Calculated properties

[r2SCAN] titanium aluminum oxide (TiAlO3) in R3c: ΔH_f = -3.16 eV/atom
[PBE] zirconium tungsten carbide (ZrWC2) in R-3m: ΔH_f = -0.47 eV/atom
[PBEsol] scandium aluminum nitride (Sc5AlN6) in C2/m (remark: doubtful: it includes the strain energy of another functional's geometry): ΔH_f = -1.90 eV/atom
[r2SCAN] ZrSiC2 in P63mc (remark: doubtful: it includes the strain energy of another functional's geometry): ΔH_f = -0.11 eV/atom
[r2SCAN] iron cobalt nickel boride (Fe2CoNiB4) in Pm (remark: doubtful: it includes the strain energy of another functional's geometry): ΔH_f = -0.24 eV/atom
[PBEsol] Sb3NTe3 in P-62m: ΔH_f = 0.15 eV/atom
[PBEsol] Rb2CuSbCl6 in P-3m1: ΔH_f = -1.26 eV/atom
[r2SCAN] scandium yttrium aluminum oxide (ScYAl2O6) in P4/mmm (remark: doubtful: it includes the strain energy of another functional's geometry): ΔH_f = -3.40 eV/atom
[PBEsol] cobalt platinum silicide (CoPtSi2) in P4/mmm: ΔH_f = -0.35 eV/atom
[PET-OMAD-S (machine-learned potential)] lead titanium zirconium sulfide (PbTi2ZrS6) in P4/mmm: ΔH_f = -0.86 eV/atom
[PBE] HfVH3 in Cmcm: ΔH_f = -0.21 eV/atom
[PBE] PtTi3GeSi3 in Pm: ΔH_f = -0.45 eV/atom
[PBE] magnesium copper oxide (MgCuO2) in Cm: ΔH_f = -1.51 eV/atom
[PBE] ordered Ta0.6Nb0.4C in C2/m: ΔH_f = -0.64 eV/atom
[MACE-MPA-0 (machine-learned potential)] copper cadmium scandium oxide (CuCdScO3) in P3m1: ΔH_f = -1.84 eV/atom
[PBE] rutile-type beryllium difluoride in P4_2/mnm: ΔH_f = -2.95 eV/atom [expt.: BeF2 (quartz type, P3121): formation enthalpy -1026.8 kJ/mol (298 K)]
[PBE] ordered Ta0.5Nb0.5O2 in P2_1/c (remark: doubtful: it includes the strain energy of another functional's geometry): ΔH_f = -2.68 eV/atom
[PBEsol] lanthanum scandium aluminum oxide (LaScAl2O6) in Imm2: ΔH_f = -3.35 eV/atom
[SevenNet-0 (machine-learned potential)] rubidium thorium fluoride (Rb2ThF6) in P-62m: ΔH_f = -3.58 eV/atom
[r2SCAN] NiPtAg2Cu4 in P4/mmm (remark: doubtful: it includes the strain energy of another functional's geometry): ΔH_f = 0.06 eV/atom
[SevenNet-l3i5 (machine-learned potential)] epsilon-titanium(II) hydride in I4/mmm: ΔH_f = -0.49 eV/atom [expt.: formation enthalpy -144.3 kJ/mol (298.15 K)]
[PET-OMAD-S+D3(BJ) (machine-learned potential)] Cd5SSe2Te2 in Imm2: ΔH_f = -0.42 eV/atom
[PBE] Mg2Co11In7 intermetallic in P2/m: ΔH_f = 0.13 eV/atom
[PBE] AgZr2 intermetallic in I4/mmm: ΔH_f = -0.12 eV/atom